DFT results

Compound	Symmetry	System	Functional	Remark	Isotropic hyperfine coupling constant of ¹⁷⁷Hf [MHz]	¹⁷⁷Hf anisotropic hyperfine parameter b (A∥ = a + 2b) [MHz]
o-HfO2	Pca21, orthorhombic	Al_Hf–Ta_Hf center, charge +1, spin 1/2, about C1 symmetry, nucleus: Hf with 7 O at 2.01 to 2.33 Å, 2.33 Å from the atom with the most spin	r2SCAN on HSE06 geometries	the electron may be partly the host's own; the isotropic part lacks core polarization	-8.12	-0.18